{"compound": "aqueous [In(C4H4O6)(H2O)4]⁺", "system": "octahedral, singlet, ligand bound by 1 alcohol O and 1 carboxyl O, protonated at alcohol O and carboxyl O; ligand, in any protonation state: L-tartrate", "method": "ωB97M-V/SMD//B3LYP-D4 with no outer waters", "HOMO energy [eV]": -9.889, "LUMO energy level (E_LUMO, potentially a diffuse state) [eV]": 0.068, "continuum solvation energy [kJ/mol]": -577.2, "magnitude of the dipole moment with the center of mass as origin [D]": 27.63}